* monoclinic HCuTlSO5 (space group P21/m): AM05 largest spin moment on one atom 0.590 μB
* trigonal CrAlF6 (chromium aluminum fluoride) (space group P-31c): DFT-LDA largest spin moment on one atom 2.950 μB
* K3Ir2O6 (space group R-3), neutral Ir vacancy (site 1 of 3), 44-atom cell: revM06 (remark: doubtful: differences from other cells or methods may come from unequal k-meshes, smearings or other settings) largest spin moment on one atom 1.318 μB
* CaFeGe2O6 (space group C2/c), (001) surface, 10.4 Å film: BLYP largest spin moment on one atom 3.627 μB
* trigonal TaFeTe2 (tantalum iron telluride) (space group P3m1), nanosheet, 1 monolayer: HSE06+D3(BJ) (remark: doubtful: the cells may be in different spin or electronic states, so their differences needn't come from the stated change) largest spin moment on one atom 2.213 μB
* monoclinic Ca2V3O8 (calcium vanadium oxide) (space group C2/m): HSE06 hybrid DFT largest spin moment on one atom 0.851 μB
* In3Ga5P6As2 (space group R3m), neutral In vacancy (site 2 of 3), 48-atom cell: r2SCAN meta-GGA largest spin moment on one atom 0.441 μB
* CoO2 (cobalt oxide), Ru_Co in a sheet, substitution level 1/12: r2SCAN meta-GGA (remark: doubtful: differences from other cells or methods may come from unequal k-meshes, smearings or other settings) largest spin moment on one atom 1.727 μB
* Sr6TiO8 (space group Fm-3m), Sc substituting for Sr, 1 in 12: r2SCAN meta-GGA largest spin moment on one atom 0.677 μB
* Fe6Co2PdNi3 (space group P2/m), neutral Ni-on-Fe antisite (next to 3 Co, 4 Fe, 3 Ni and 2 Pd), 24-atom cell: HSE06 hybrid DFT largest spin moment on one atom 3.349 μB
* post-perovskite MnGeO3: r2SCAN-L (remark: not the ground state) largest spin moment on one atom 4.523 μB; vs measured: MnGeO3 (orthorhombic, Pbca): ordered moment = 4.37 μB (for Mn, 1.1 K, Mn I site)
* M-type GdTaO4 (space group C2/c): vdW-DF2 largest spin moment on one atom 6.759 μB
* rhombohedral BaCoF6 (barium cobalt fluoride) (space group R-3m): r2SCAN+rVV10 largest spin moment on one atom 3.475 μB
* cubic CrSbSe(001) surface (space group P213), 12.6 Å thick film: MGGAC largest spin moment on one atom 3.424 μB
* cubic MoO2 (molybdenum oxide) (space group Fm-3m), (311) surface plane, 8.9 Å thick film: r2SCAN meta-GGA largest spin moment on one atom 1.428 μB
* V3WRu2 intermetallic, slab model of the (010) surface, slab thickness ca. 13 Å, Miller indices {110} in the underlying cubic lattice, Fe substitution at the outermost Ru positions: DFT (PBEsol) (remark: doubtful) largest spin moment on one atom 0.617 μB
* Ba2F2BrI (space group P4mm), S substituting for Br, 1 in 4: DFT-LDA (remark: doubtful: differences from other cells or methods may come from unequal k-meshes, smearings or other settings) largest spin moment on one atom 0.424 μB
* orthorhombic Cu2V2O7 (copper vanadium oxide) (space group Fdd2), (010) surface plane, 15.2 Å thick film: HSE06 hybrid DFT (remark: not the ground state) largest spin moment on one atom 0.773 μB
* monoclinic CuI2O6 (space group P21/m): rVV10 largest spin moment on one atom 0.619 μB
* U2TlSe6 (space group Immm), (100) surface, 5.9 Å film: DFT (PBEsol) (remark: doubtful) largest spin moment on one atom 2.195 μB
* triclinic V3GaO8 (vanadium gallium oxide) (space group P1), P_O (site 6 of 8), substitution level 1/24: rMS-RPBEl (remark: doubtful: the cells may differ in a second way, such as a distortion that only some of them made, so their differences needn't come from the stated change) largest spin moment on one atom 1.298 μB
* orthorhombic BaCoO3 (barium cobalt oxide) (space group Cmcm), (100) surface plane, 11.4 Å thick film: r2SCAN+rVV10 largest spin moment on one atom 1.983 μB
* cubic LaFeF6 (lanthanum iron fluoride) (space group Fm-3m): PBEsol+U+SOC largest spin moment on one atom 4.447 μB, largest orbital moment on one atom, in size 0.010 μB
* tetragonal GdBi2O4Cl (space group P4/mmm), -3% biaxial strain in the (001) plane: DFT (PBEsol) largest spin moment on one atom 6.805 μB
* monoclinic HfMnO4 (hafnium manganese oxide) (space group P2/c): PBEsol+U (remark: not the ground state) largest spin moment on one atom 2.949 μB
* IrRuCo2Ni4Al8 (space group Fmm2): DFT (PBEsol) (remark: doubtful) largest spin moment on one atom 0.233 μB
* α-HoSF(100) surface, 5.6 Å thick film: HSE06 hybrid DFT largest spin moment on one atom 3.986 μB
* tetragonal Ca2CoNi3P4 (calcium cobalt nickel phosphide) (space group P-4m2), Ca_Co^×, 40-site supercell: HSE06 hybrid DFT largest spin moment on one atom 1.802 μB
* cubic Cs2TlMnCl6 (cesium thallium manganese chloride) (space group Fm-3m), (110) surface plane, 14.9 Å thick film: HSE12s largest spin moment on one atom 4.475 μB
* cubic Cs2KCrBr6 (cesium potassium chromium bromide) (space group Fm-3m), (110) surface plane, 11.8 Å thick film: HSE06 hybrid DFT largest spin moment on one atom 3.026 μB
* cubic LaCrF6 (lanthanum chromium fluoride) (space group Fm-3m), Cu_i^×, 32-site supercell: DFT (PBEsol) (remark: doubtful) largest spin moment on one atom 2.479 μB
* orthorhombic CoAsO4(110) surface (space group Imma), 4.0 Å thick film: DFT (PBEsol) largest spin moment on one atom 1.545 μB